Q: What does DFT (PBEsol) give for Hg substituting for Al in LaAlO3 in I4/mcm (1 in 8)?
A: The net μ_spin per cell is 1 μB and the largest local spin magnetic moment μ_spin is 0.239 μB.

Q: What does LAK give for ordered W0.25Mo0.75Te0.25SSe0.75 in Pm, monoclinic?
A: The directional harmonic mean hole mass ⟨1/m_h*⟩⁻¹ is 0.937 m_0.

In the lab, undoped ZnO (P63mc) shows a band gap of 3.2 eV (bulk).
Q: What does revPBE give for a neutral Li interstitial in wurtzite ZnO in P63mc (36-atom cell)?
A: The calculated largest eigenvalue gap in the neighborhood of the Fermi level is 0.922 eV and the calculated electronic gap between occupied and empty levels is 0.000 eV.

Task: estimate the DFT (PBE) result for Cr_W (next to 12 Al) in W2CuAl5 in Cmmm, orthorhombic (+1.6% equibiaxial strain parallel to (110), Cr doping level 12.5%).
Answer: electronic density of states near the Fermi level (within about 0.4 eV) 0.233 states/eV per atom, spin polarization near the Fermi level 13.91 %, net μ_spin per cell 0.691 μB and largest local spin magnetic moment μ_spin 0.957 μB

Q: What does r2SCAN meta-GGA give for Mg substituting for Al in AlBN2 in P3m1 (1 in 9)?
A: The calculated largest eigenvalue gap in the neighborhood of the Fermi level is 4.692 eV and the calculated electronic gap between occupied and empty levels is 0.000 eV.

Q: What does PBE+D3(BJ) give for an ultrathin sheet of SnO in Pmn2_1, orthorhombic (4L)?
A: The average nearest-neighbor distance is 2.153 Å, the geometric thickness (center to center of the outermost atoms) is 19.98 Å and the average interlayer spacing is 5.762 Å.

Q: What does HSE06 hybrid DFT give for the (100) surface of In2NAs in Pmn21 (7.8 Å film)?
A: The conduction band minimum below the vacuum level is 4.11 eV.

Q: What does SCAN give for the (11-20) surface plane of ordered Mg0.5Cd0.5Te in R3m, rhombohedral (11.4 Å thin film)?
A: The VBM depth below vacuum is 5.75 eV.